Computed values

| compound | space group | theory | result |
|---|---|---|---|
| VMnRh6 | P4/mmm | r2SCAN meta-GGA | quadrupole coupling size (Mn) 0.998 MHz; highest NQR line (Mn) 0.299 MHz |
| Hf6CoP2 | P-62m | r2SCAN meta-GGA | theoretical band gap with spin-orbit coupling 0.00 eV |